DFT results

[DFT-PBEsol] La3CuAl3Si2 [P-62m]: electronic density of states near the Fermi level (within about 0.4 eV) = 0.478 states/eV per atom